Computed values

Crystal, System, Functional, Remark, ¹⁷O C_Q [MHz]
"InGaZnO4 (amorphous, quench rate = 3 K/ps)", "O atom (bonded to 2 In and 1 Ga; 2.68 Å from the defect) at interstitial H (charge -1; as a hydroxyl; nearest metals Ga at 2.4 Å, Zn at 2.6 Å, Ga at 2.6 Å, In at 2.7 Å and In at 2.9 Å)", LAK on r2SCAN geometries, "such values missed their lab check; a learned potential made the glass; metals trap two of the electrons, and in HSE06 such forms are almost never as stable as charge +1; includes a lasting rearrangement of the glass", 4.96